According to GGA-PBEsol, tetragonal BeZnCd2S4 (No. 111) has a hole effective mass mh* harmonically averaged over directions of 0.425 m_0, a VRH shear modulus G of 28.10 GPa, a polycrystalline Young's modulus (Hill) of 74.69 GPa, a maximum phonon frequency at Γ (simulation cell) of 479.3 cm⁻¹, a Poisson's ratio (Hill) of 0.329 and a polycrystalline P-wave velocity of 5.019 km s⁻¹. According to r²SCAN, MgAl2Te4 (P-42m) (remark: doubtful) has a hole effective mass mh* harmonically averaged over directions of 0.743 m_0. According to r2SCAN+D3(BJ), monoclinic Ga4Br3Cl (No. 8) (remark: doubtful: it relaxed to a cell whose proportions differ from the given one's by over 8%) has a hole effective mass mh* harmonically averaged over directions of 0.200 m_0, a VRH shear modulus G of 12.41 GPa, a polycrystalline Young's modulus (Hill) of 30.16 GPa, a maximum phonon frequency at Γ (simulation cell) of 330.0 cm⁻¹ and a Poisson's ratio (Hill) of 0.215. At the HISS level, tetragonal YScAs2O8 (No. 119) (remark: doubtful) shows a hole effective mass mh* harmonically averaged over directions of 2.727 m_0. At the r²SCAN level, tetragonal AuAlTe2 (No. 122) shows a hole effective mass mh* harmonically averaged over directions of 0.175 m_0. Experimentally, PbS (Fm-3m) has a hole mass of 0.1 m_e. According to GGA-PBEsol, galena (PbS) (remark: doubtful: the gap is so narrow that the bands may be inverted) has a hole effective mass mh* harmonically averaged over directions of 0.097 m_0. At the r²SCAN level, tetragonal CsK2Br3 (No. 139) (remark: doubtful) shows a hole effective mass mh* harmonically averaged over directions of 1.503 m_0. At the r²SCAN level, CsRbNa2S2 (P4mm) shows a hole effective mass mh* harmonically averaged over directions of 1.375 m_0. At the GGA-PBEsol level, monoclinic B4N3P (No. 8) shows a hole effective mass mh* harmonically averaged over directions of 0.309 m_0, a VRH shear modulus G of 266.1 GPa, a polycrystalline Young's modulus (Hill) of 611.2 GPa, a Poisson's ratio (Hill) of 0.148 and a calculated Vickers hardness (empirical relation) of 40.18 GPa. At the r²SCAN level, Ba4Zn2AsP3 (Cm) (remark: doubtful) shows a hole effective mass mh* harmonically averaged over directions of 0.529 m_0. According to SCAN+rVV10, monoclinic BaCa4O5 (No. 12) has a hole effective mass mh* harmonically averaged over directions of 1.062 m_0. According to MS0, AgAl3As2Se2 (P-4m2) has a hole effective mass mh* harmonically averaged over directions of 0.450 m_0.